Ce$_{2}$YSc$_{3}$P$_{6}$ (C2/m) / HSE06 hybrid DFT / sizes of the largest moments within atomic spheres (Ce): 0.97 μB
FeBrO$_{2}$ (P2/c) / HSE06 hybrid DFT / sizes of the largest moments within atomic spheres (Fe): 4.07 μB
Li$_{3}$Mn(PO$_{4}$)$_{2}$ (C2/c) / HSE06 hybrid DFT / sizes of the largest moments within atomic spheres (Mn): 3.27 μB
SrAuF4 (I4/mcm) / HSE06 hybrid DFT / sizes of the largest moments within atomic spheres (Au): 0.61 μB
Cu$_{6}$NiGeS$_{8}$ (F$\bar{4}$3m) / HSE06 hybrid DFT / sizes of the largest moments within atomic spheres (Ni): 1.44 μB / sizes of the largest moments within atomic spheres (Cu): 0.16 μB / sizes of the largest moments within atomic spheres (S): 0.10 μB
SrMn$_{3}$Cr$_{4}$O$_{12}$ (Im$\bar{3}$) / HSE06 hybrid DFT / sizes of the largest moments within atomic spheres (Mn): 3.39 μB / sizes of the largest moments within atomic spheres (Cr): 2.32 μB
YCrGeO$_{5}$ (Pbam) / HSE06 hybrid DFT / sizes of the largest moments within atomic spheres (Cr): 2.40 μB
Cs$_{3}$TiTe$_{3}$ (C2/m) / HSE06 hybrid DFT / sizes of the largest moments within atomic spheres (Ti): 0.69 μB